Relaxed structures from a DFT study of the reaction GeH3SiH3(g) → GeH3* + SiH3* (dissociative adsorption; GeH3 goes to the Si adatom and SiH3 to the Si rest atom) at an adatom and the nearest rest atom (bare Si and bare Si) on clean Si(111)-2×2 with adatoms

They can include metastable forms and reference structures, such as a clean host or a free molecule. Learned potentials proposed many of the starting structures, and made any amorphous part.

A slab (GeH18Si100), relaxed in r2SCAN+rVV10 with the first 36 atoms held:
119
Lattice="13.3149 0 0 6.6575 11.5311 0 0 0 30" pbc="T T F"
H 0 0 6
H 6.657 0 6
H 3.329 1.922 6
H 9.986 1.922 6
H 6.658 3.844 6
H 13.315 3.844 6
H 3.329 5.766 6
H 9.986 5.766 6
H 6.657 7.687 6
H 13.315 7.687 6
H 9.986 9.609 6
H 16.644 9.609 6
Si 0 0 7.49
Si 6.657 0 7.49
Si 3.329 1.922 7.49
Si 9.986 1.922 7.49
Si 6.658 3.844 7.49
Si 13.315 3.844 7.49
Si 3.329 5.766 7.49
Si 9.986 5.766 7.49
Si 6.657 7.687 7.49
Si 13.315 7.687 7.49
Si 9.986 9.609 7.49
Si 16.644 9.609 7.49
Si 2.219 0 8.275
Si 8.877 0 8.275
Si 5.548 1.922 8.275
Si 12.205 1.922 8.275
Si 2.219 3.844 8.275
Si 8.877 3.844 8.275
Si 5.548 5.766 8.275
Si 12.205 5.766 8.275
Si 8.877 7.687 8.275
Si 15.534 7.687 8.275
Si 5.548 9.609 8.275
Si 12.205 9.609 8.275
Si 2.216 0.007 10.636
Si 5.548 1.921 10.589
Si 12.213 1.922 10.637
Si 2.215 3.837 10.637
Si 8.873 3.85 10.637
Si 5.555 5.766 10.636
Si 12.206 5.765 10.589
Si 8.873 7.681 10.637
Si 15.53 7.694 10.637
Si 5.548 9.609 10.589
Si 12.213 9.609 10.637
Si 15.531 11.525 10.636
Si 4.451 0.02 11.395
Si 7.744 1.921 11.394
Si 4.45 3.823 11.393
Si 11.108 3.864 11.395
Si 14.401 5.766 11.395
Si 4.45 7.708 11.394
Si 11.108 7.667 11.394
Si 7.744 9.61 11.394
Si 17.766 11.511 11.394
Si 1.11 1.921 11.461
Si 7.767 5.766 11.46
Si 14.425 9.61 11.461
Si 4.476 0.066 13.748
Si 7.691 1.921 13.746
Si 4.476 3.777 13.745
Si 11.134 3.91 13.748
Si 14.349 5.766 13.748
Si 11.135 7.621 13.747
Si 4.477 7.754 13.746
Si 7.691 9.611 13.746
Si 17.792 11.465 13.747
Si 1.11 1.922 13.837
Si 7.767 5.766 13.835
Si 14.425 9.611 13.837
Si 9.986 1.921 14.176
Si 3.33 5.765 14.173
Si 9.986 9.608 14.176
Si 0.003 0.007 14.658
Si 3.323 1.922 14.657
Si 6.661 3.849 14.652
Si 13.32 3.837 14.657
Si 9.979 5.766 14.655
Si 6.661 7.683 14.654
Si 13.32 7.695 14.656
Si 16.638 9.61 14.657
Si 13.318 11.526 14.658
Si 16.641 5.771 16.446
Si 9.986 1.929 16.45
Si 9.985 9.615 16.451
Si 6.584 0.131 17.062
Si 3.479 1.926 17.059
Si 6.582 3.719 17.051
Si 13.244 3.97 17.059
Si 10.132 5.77 17.055
Si 13.242 7.566 17.058
Si 6.584 7.817 17.055
Si 16.794 9.613 17.06
Si 19.896 11.405 17.061
Si 8.932 0.098 17.573
Si 12.095 1.925 17.575
Si 8.928 3.756 17.571
Si 2.276 3.941 17.571
Si 5.441 5.768 17.567
Si 15.59 7.597 17.571
Si 8.93 7.782 17.576
Si 12.095 9.612 17.575
Si 8.929 11.442 17.57
Si 5.551 1.928 18.181
Si 12.207 5.768 18.167
Si 5.55 9.608 18.183
Si 9.982 1.93 18.854
Si 3.337 5.768 18.851
Si 9.983 9.61 18.855
H 7.735 5.678 19.444
Ge 7.695 5.808 20.972
H 6.91 7.076 21.293
H 10.616 7.056 21.341
H 10.625 4.632 21.432
H 6.919 4.606 21.503
Si 9.896 5.858 21.838
H 9.822 5.909 23.322

A slab (GeH18Si100), relaxed in r2SCAN+rVV10 with the first 36 atoms held:
119
Lattice="13.3149 0 0 6.6575 11.5311 0 0 0 30" pbc="T T F"
H 0 0 6
H 6.657 0 6
H 3.329 1.922 6
H 9.986 1.922 6
H 6.658 3.844 6
H 13.315 3.844 6
H 3.329 5.766 6
H 9.986 5.766 6
H 6.657 7.687 6
H 13.315 7.687 6
H 9.986 9.609 6
H 16.644 9.609 6
Si 0 0 7.49
Si 6.657 0 7.49
Si 3.329 1.922 7.49
Si 9.986 1.922 7.49
Si 6.658 3.844 7.49
Si 13.315 3.844 7.49
Si 3.329 5.766 7.49
Si 9.986 5.766 7.49
Si 6.657 7.687 7.49
Si 13.315 7.687 7.49
Si 9.986 9.609 7.49
Si 16.644 9.609 7.49
Si 2.219 0 8.275
Si 8.877 0 8.275
Si 5.548 1.922 8.275
Si 12.205 1.922 8.275
Si 2.219 3.844 8.275
Si 8.877 3.844 8.275
Si 5.548 5.766 8.275
Si 12.205 5.766 8.275
Si 8.877 7.687 8.275
Si 15.534 7.687 8.275
Si 5.548 9.609 8.275
Si 12.205 9.609 8.275
Si 2.215 0.007 10.637
Si 5.548 1.922 10.589
Si 12.213 1.922 10.637
Si 2.215 3.837 10.637
Si 8.873 3.85 10.637
Si 5.555 5.766 10.636
Si 12.205 5.765 10.589
Si 8.873 7.681 10.637
Si 15.53 7.694 10.636
Si 5.548 9.609 10.589
Si 12.213 9.609 10.637
Si 15.53 11.524 10.637
Si 4.45 0.021 11.394
Si 7.744 1.922 11.394
Si 4.45 3.823 11.394
Si 11.108 3.864 11.395
Si 14.401 5.765 11.395
Si 4.45 7.708 11.393
Si 11.107 7.667 11.394
Si 7.743 9.61 11.393
Si 17.765 11.51 11.394
Si 1.109 1.922 11.46
Si 7.767 5.765 11.46
Si 14.425 9.609 11.46
Si 4.475 0.067 13.748
Si 7.69 1.922 13.747
Si 4.476 3.777 13.746
Si 11.133 3.91 13.749
Si 14.348 5.766 13.748
Si 11.134 7.621 13.747
Si 4.475 7.754 13.746
Si 7.69 9.611 13.746
Si 17.792 11.464 13.747
Si 14.423 1.923 13.836
Si 7.766 5.766 13.834
Si 14.424 9.61 13.835
Si 9.986 1.92 14.172
Si 3.329 5.765 14.173
Si 9.985 9.608 14.171
Si 0.003 0.007 14.657
Si 3.32 1.923 14.656
Si 13.318 3.838 14.659
Si 6.66 3.85 14.654
Si 9.977 5.766 14.656
Si 6.66 7.682 14.652
Si 13.318 7.695 14.656
Si 16.636 9.609 14.655
Si 13.318 11.525 14.655
Si 9.986 1.931 16.446
Si 16.641 5.771 16.447
Si 9.985 9.618 16.446
Si 6.583 0.13 17.057
Si 3.474 1.927 17.059
Si 6.583 3.722 17.053
Si 13.241 3.974 17.062
Si 10.131 5.771 17.058
Si 13.24 7.565 17.058
Si 6.584 7.816 17.052
Si 16.791 9.612 17.057
Si 19.897 11.407 17.06
Si 8.93 0.096 17.566
Si 12.093 1.925 17.575
Si 8.929 3.753 17.57
Si 15.589 3.943 17.573
Si 5.44 5.769 17.569
Si 15.588 7.596 17.571
Si 8.93 7.786 17.568
Si 12.094 9.613 17.571
Si 8.93 11.441 17.572
Si 5.549 1.927 18.174
Si 12.204 5.771 18.177
Si 5.549 9.608 18.177
Si 9.98 1.922 18.85
Si 3.334 5.77 18.852
Si 9.983 9.609 18.85
H 7.762 6.323 19.719
H 6.927 4.077 20.336
Ge 7.566 5.351 20.889
H 10.591 4.307 20.98
Si 9.639 4.914 21.943
H 6.579 6.001 21.856
H 10.213 6.18 22.463
H 9.428 3.976 23.075

A slab (GeH18Si100), relaxed in r2SCAN+rVV10 with the first 36 atoms held:
119
Lattice="13.3149 0 0 6.6575 11.5311 0 0 0 30" pbc="T T F"
H 0 0 6
H 6.657 0 6
H 3.329 1.922 6
H 9.986 1.922 6
H 6.658 3.844 6
H 13.315 3.844 6
H 3.329 5.766 6
H 9.986 5.766 6
H 6.657 7.687 6
H 13.315 7.687 6
H 9.986 9.609 6
H 16.644 9.609 6
Si 0 0 7.49
Si 6.657 0 7.49
Si 3.329 1.922 7.49
Si 9.986 1.922 7.49
Si 6.658 3.844 7.49
Si 13.315 3.844 7.49
Si 3.329 5.766 7.49
Si 9.986 5.766 7.49
Si 6.657 7.687 7.49
Si 13.315 7.687 7.49
Si 9.986 9.609 7.49
Si 16.644 9.609 7.49
Si 2.219 0 8.275
Si 8.877 0 8.275
Si 5.548 1.922 8.275
Si 12.205 1.922 8.275
Si 2.219 3.844 8.275
Si 8.877 3.844 8.275
Si 5.548 5.766 8.275
Si 12.205 5.766 8.275
Si 8.877 7.687 8.275
Si 15.534 7.687 8.275
Si 5.548 9.609 8.275
Si 12.205 9.609 8.275
Si 2.215 0.007 10.637
Si 5.548 1.922 10.589
Si 12.213 1.922 10.637
Si 2.216 3.838 10.637
Si 8.873 3.851 10.637
Si 5.556 5.766 10.637
Si 12.206 5.766 10.589
Si 8.873 7.681 10.637
Si 15.531 7.694 10.637
Si 5.548 9.61 10.589
Si 12.213 9.61 10.637
Si 15.53 11.525 10.637
Si 4.45 0.021 11.394
Si 7.744 1.923 11.394
Si 4.451 3.823 11.394
Si 11.108 3.865 11.394
Si 14.401 5.766 11.394
Si 4.451 7.708 11.395
Si 11.107 7.667 11.393
Si 7.743 9.609 11.394
Si 17.765 11.511 11.394
Si 1.11 1.923 11.46
Si 7.767 5.766 11.461
Si 14.425 9.61 11.459
Si 4.476 0.068 13.746
Si 7.691 1.924 13.748
Si 4.478 3.777 13.747
Si 11.134 3.912 13.748
Si 14.349 5.766 13.746
Si 11.134 7.621 13.746
Si 4.477 7.754 13.748
Si 7.69 9.61 13.747
Si 17.792 11.465 13.748
Si 1.11 1.924 13.836
Si 7.767 5.767 13.837
Si 14.425 9.611 13.834
Si 9.987 1.923 14.173
Si 3.33 5.765 14.173
Si 9.987 9.61 14.17
Si 0.004 0.008 14.655
Si 3.322 1.923 14.657
Si 13.318 3.839 14.657
Si 6.661 3.851 14.659
Si 9.979 5.767 14.658
Si 6.661 7.682 14.658
Si 13.319 7.695 14.653
Si 16.636 9.61 14.657
Si 13.318 11.527 14.654
Si 9.983 1.928 16.447
Si 16.642 5.772 16.446
Si 9.978 9.615 16.444
Si 6.584 0.128 17.055
Si 3.476 1.925 17.06
Si 6.582 3.72 17.062
Si 13.24 3.975 17.06
Si 10.133 5.77 17.06
Si 13.24 7.565 17.052
Si 6.584 7.817 17.061
Si 16.789 9.613 17.059
Si 19.898 11.41 17.057
Si 8.93 0.098 17.57
Si 12.094 1.926 17.571
Si 8.93 3.753 17.572
Si 15.588 3.942 17.57
Si 5.435 5.769 17.574
Si 15.587 7.595 17.572
Si 8.931 7.786 17.572
Si 12.093 9.612 17.563
Si 8.93 11.44 17.571
Si 5.549 1.921 18.179
Si 12.208 5.773 18.179
Si 18.863 9.615 18.174
Si 9.991 9.612 18.849
Si 9.984 1.922 18.852
Si 16.638 5.769 18.851
H 14.175 9.485 19.576
H 17.377 8.489 21.005
Si 14.389 9.742 21.028
H 14.753 11.171 21.196
H 13.113 9.476 21.739
H 15.669 6.875 21.782
Ge 16.11 8.337 21.839
H 16.432 8.676 23.292
